First-principles data

formula & symmetry & case & functional & remark & binding energy of the complex (positive if association is favoured) [eV] \\
\hline
Cu (copper) & Fm$\bar{3}$m, No. 225 & B-C interstitial pair, pair at 2.87 Å in a cell of 108 lattice sites, bridged by 2 host atoms, 6 Cu in the first shell of B, 6 in that of C & RPBE on rescaled r2SCAN geometries & not checked against measurements; the lone B has another site of nearly the same energy & -0.191 \\